First-principles data

AlAsO4 (#82) / HSE06@PBE / calculated direct band gap: 6.382 eV